First-principles data

When Ti3ScN4 in #221 is calculated with vdW-DF-cx, the theoretical band gap E_g is 0.00 eV. When a 2D sheet of ordered In0.5Ga0.5Se in #160 (2 layers) is calculated with DFT (LDA), the hole eff. mass (directional harmonic avg.) is 1.799 mₑ. When Cl at the O position (Cl_{O}) (site 2 of 4) in Ti2ZrHfO8 in #35 (1 in 16) is calculated with MACE-MPA-0+D3(BJ) (machine-learned potential), the substitution energy is 2.68 eV. We ran DFT-PBE on a neutral Fe-on-Co antisite (next to 4 Co, 4 Fe and 4 Pt) in Fe2Pt3Co3 in P-4m2 (32-atom cell) and found that its density of states N(E) averaged over approximately E_F ± 0.4 eV is 0.929 states/eV per atom, its spin polarisation in the vicinity of the Fermi level is -46.39 %, its net μ_spin per cell is 49.42 μ_B and its highest spin magnetic moment among all atomic sites is 2.993 μ_B.